formula; case; method; remark; mean optical permittivity
scandium and tantalum co-doped HfO2, monoclinic P21/c polymorph, 12.5% and 12.5% of cation sites respectively; fully relaxed, single Hf24Sc4Ta4O64 SQS; r2SCAN+rVV10; not checked against measurements; 4.71
barium and tantalum co-doped ZrO2, monoclinic P21/c polymorph, 3.12% and 6.25% of cation sites respectively; fully relaxed, single Zr29Ta2BaO64 SQS; DFT-HSE06; not checked against measurements; 4.55
Y+Nb co-substituted HfO2 with the tetragonal P42/nmc structure (cation-site fractions: 12.5% Y, 12.5% Nb); fully relaxed, single Hf24Y4Nb4O64 SQS; DFT-PBEsol; "not checked against measurements; the tetragonal cell is distorted, and is tetragonal only on average"; 5.26
HfO2 in the tetragonal P42/nmc structure with B replacing 6.25% of the cations, charge-balanced by vacancies on 1.56% of the O sites; fully relaxed, single Hf30B2O63 SQS; DFT-r2SCAN; "not checked against measurements; the tetragonal cell is distorted, and is tetragonal only on average"; 4.57
Ti-doped polar orthorhombic Hf0.5Zr0.5O2 (Pca2₁) with Ti on 25% of cation sites; fully relaxed, single Hf12Zr12Ti8O64 SQS; DFT-PBEsol; not checked against measurements; 5.91
aluminum and tantalum co-doped ZrO2, monoclinic P21/c polymorph, 6.25% and 6.25% of cation sites respectively; fully relaxed, single Zr28Al2Ta2O64 SQS; DFT-HSE06; not checked against measurements; 4.49
P42/nmc tetragonal ZrO2 containing 6.25% titanium on the metal sites; epitaxially strained to the (001) plane of the polar phase at 0% biaxial strain, in its own lowest-energy orientation, single Zr30Ti2O64 SQS; r2SCAN+rVV10; not checked against measurements; 5.13
vanadium- and nitrogen-doped tetragonal ZrO2 (space group P42/nmc) with V on 12.5% of the cation sites and N on 6.25% of the anion sites; fully relaxed, single Zr28V4O60N4 SQS; DFT-r2SCAN; "not checked against measurements; the tetragonal cell is distorted, and is tetragonal only on average"; 5.45
La,Y-codoped t-ZrO2 (P42/nmc) with 6.25% La and 6.25% Y on the cation sublattice and 3.12% of O sites vacant for charge compensation; fully relaxed, single Zr28La2Y2O62 SQS; DFT (LDA); not checked against measurements; 5.43
monoclinic (P21/c) Hf0.5Zr0.5O2 with Sc on 6.25% of the cation sites and F on 3.12% of the anion sites; stress-free, one quasi-random Hf15Zr15Sc2O62F2 cell; DFT-PBEsol; not checked against measurements; 5.04
Al+Ta co-substituted Hf0.5Zr0.5O2 with the tetragonal P42/nmc structure (cation-site fractions: 12.5% Al, 12.5% Ta); fully relaxed, single Hf12Zr12Al4Ta4O64 SQS; DFT-HSE06; "not checked against measurements; the tetragonal cell is distorted, and is tetragonal only on average"; 4.41
tetragonal (P42/nmc) Hf0.5Zr0.5O2 with Ba on 6.25% of the cation sites and compensating vacancies on 3.12% of the O sites; clamped to the polar phase's (111) plane at -2% biaxial strain, in its own lowest orientation, one quasi-random Hf15Zr15Ba2O62 cell; DFT-r2SCAN; "not checked against measurements; the tetragonal cell is distorted, and is tetragonal only on average"; 4.78